{"compound": "CoNi2TeO6", "space_group": "R3", "system": "+3% biaxial strain in the (0001) plane", "method": "PET-OMat-S (machine-learned potential)", "strain energy [meV/atom]": 17.97, "mean in-plane stress (negative in compression) [GPa]": 8.585}
{"compound": "MgPb2S2Se", "space_group": "P3m1", "method": "DFT (PBEsol)", "harmonic average of the effective mass of holes over crystal directions [m₀]": 0.665}
{"compound": "TiSTe", "system": "sheet, -1% biaxial strain in its plane", "method": "DFT (PBE)", "remark": "doubtful", "E_vac − EF [eV]": 5.10}
{"compound": "K2NaCl3", "space_group": "P-3m1", "system": "+1.2% biaxial strain in the (0001) plane", "method": "DFT (PBEsol)", "calculated VBM–CBM gap [eV]": 4.74}